AgRh5Se8 (space group #119), neutral missing rhodium atom (6-fold site), 28-atom supercell / DFT-PBEsol / density of states within about 0.4 eV of the Fermi level 0.548 states/eV per atom
SrAuAg (space group #62), substitutional lanthanum on the strontium site, site fraction 1/8 / r²SCAN+SOC / density of states within about 0.4 eV of the Fermi level 0.393 states/eV per atom
WNi3Ga2 (space group #123) / TM / density of states within about 0.4 eV of the Fermi level 0.663 states/eV per atom
HfZr4TiN6 (space group #156), substitutional oxygen on the nitrogen site (site 1 of 6), site fraction 1/18 / DFT-PBEsol / density of states within about 0.4 eV of the Fermi level 0.342 states/eV per atom
MgTi4InN2 (space group #187), substitutional phosphorus on the nitrogen site, site fraction 1/8 / DFT (r2SCAN) / density of states within about 0.4 eV of the Fermi level 0.541 states/eV per atom
CaCo3V4O12 (space group #204), neutral missing vanadium atom, 40-atom supercell / hybrid DFT (HSE06) / density of states within about 0.4 eV of the Fermi level 0.024 states/eV per atom / spin polarisation near the Fermi level 83.04 %
A15 Mo3Si (space group #223), substitutional indium on the silicon site, site fraction 1/8 / DFT (LDA) / density of states within about 0.4 eV of the Fermi level 0.500 states/eV per atom
Ti2TaNbC4 (space group P4mm), Sc substituting for Ti (site 1 of 2), 1 in 8 / hybrid DFT (HSE06) / density of states within about 0.4 eV of the Fermi level 0.203 states/eV per atom
MnRh2TeO8 (space group #10), neutral missing oxygen atom (next to 1 Mn, 1 Rh and 1 Te), 24-atom supercell / DFT (r2SCAN) / density of states within about 0.4 eV of the Fermi level 0.299 states/eV per atom / spin polarisation near the Fermi level 37.10 % / net spin moment of the cell 6.184 μB / largest spin moment on one atom 3.289 μB
CaCuSb (space group #194), neutral missing antimony atom, 24-atom supercell / DFT (LDA) / density of states within about 0.4 eV of the Fermi level 0.226 states/eV per atom
Pd3TeS2 (space group #155) / hybrid DFT (HSE06) / density of states within about 0.4 eV of the Fermi level 0.441 states/eV per atom
Y3NiZn2 (space group #10) / DFT (r2SCAN) / density of states within about 0.4 eV of the Fermi level 0.629 states/eV per atom / shear modulus (Hill average) 36.46 GPa / Young's modulus (Hill average) 93.58 GPa / Poisson's ratio (Hill average) 0.283 / longitudinal speed of sound in a polycrystal 4.512 km/s / transverse speed of sound in a polycrystal 2.481 km/s
HfZr3C2 (space group #164) / DFT (r2SCAN) (remark: doubtful: the average over energy may be far from the value at the Fermi level itself, and can even change the other way) / density of states within about 0.4 eV of the Fermi level 0.708 states/eV per atom
Sr2Pd4Zn3Al (space group #115) / MGGAC / density of states within about 0.4 eV of the Fermi level 0.367 states/eV per atom
SbAsP6 (space group Pm) / BEEF-vdW / density of states within about 0.4 eV of the Fermi level 0.195 states/eV per atom
HfNb11 (space group #12), neutral missing niobium atom (site 3 of 5), 36-atom supercell / DFT (r2SCAN) / density of states within about 0.4 eV of the Fermi level 1.292 states/eV per atom